First-principles data

MoAg [Cmmm], +2.4% uniaxial strain along [100]
functional: MACE-MPA-0 (machine-learned potential)
lowest Γ-point phonon frequency excluding acoustic modes (imaginary reported as negative): 88.80 cm-1

Tl₂CuInCl₆ [P3̄m1]
functional: MACE-MPA-0 (machine-learned potential)
lowest Γ-point phonon frequency excluding acoustic modes (imaginary reported as negative): -64.30 cm-1

CdS [P6₃mc], on the lattice of CdSe
functional: DFT-PBEsol
lowest Γ-point phonon frequency excluding acoustic modes (imaginary reported as negative): 50.36 cm-1

Nb2AlC MAX phase [P63/mmc], at 12 GPa
functional: DFT (LDA)
lowest Γ-point phonon frequency excluding acoustic modes (imaginary reported as negative): 90.95 cm-1

CaF2-type CoSi₂, at 3 GPa
functional: DFT-PBE
lowest Γ-point phonon frequency excluding acoustic modes (imaginary reported as negative): 334.9 cm-1

Mn₂Fe₄HgGe [R3̄m]
functional: SevenNet-l3i5 (machine-learned potential)
remark: not the ground state; doubtful: it relaxed to a cell whose proportions differ from the given one's by over 8%
lowest Γ-point phonon frequency excluding acoustic modes (imaginary reported as negative): 76.29 cm-1

Sc5YN6 [P4/mmm]
functional: PET-OMat-S+D3(BJ) (machine-learned potential)
lowest Γ-point phonon frequency excluding acoustic modes (imaginary reported as negative): 119.4 cm-1

ZrO₂ [Pbcn]
functional: DFT-PBE
lowest Γ-point phonon frequency excluding acoustic modes (imaginary reported as negative): 123.7 cm-1
average electronic part of the relative permittivity: 5.082
long-wavelength refractive index n∞ averaged over polarisation directions: 2.254
lab value: ZrO2 (phase not stated): electronic permittivity 4.8 (refractive index squared), refractive index 2.1 (at 633 nm)

WZ GaAs
functional: DFT-PBE
lowest Γ-point phonon frequency excluding acoustic modes (imaginary reported as negative): 55.75 cm-1

trigonal Se [P3₁21]
functional: LAK
lowest Γ-point phonon frequency excluding acoustic modes (imaginary reported as negative): 86.95 cm-1

ZrN [P6₃/mmc]
functional: DFT-PBEsol
lowest Γ-point phonon frequency excluding acoustic modes (imaginary reported as negative): 125.2 cm-1

AgAlSSe [R3m], -3% biaxial strain in the (0001) plane
functional: r2SCAN+D3(BJ)
lowest Γ-point phonon frequency excluding acoustic modes (imaginary reported as negative): 36.74 cm-1